Computed values

Al5BiHgMg2Te9 (space group No. 1) / r2SCAN+rVV10 / heat of formation: -0.55 eV per atom